Calculated properties

LDA run on SnPb4SeTe4 (space group R3m) finished: formation energy = -0.41 eV/atom
MACE-MPA-0 (machine-learned potential) run on tetragonal Hf5ZrN6 (space group No. 123) finished: formation energy = -1.80 eV/atom
MACE-MPA-0 (machine-learned potential) run on triclinic HfSn3Se8 (space group No. 1) finished: formation energy = -0.44 eV/atom
r²SCAN run on trigonal In8WSSe6 (space group No. 156) (remark: doubtful: it includes the strain energy of another functional's geometry) finished: formation energy = -0.33 eV/atom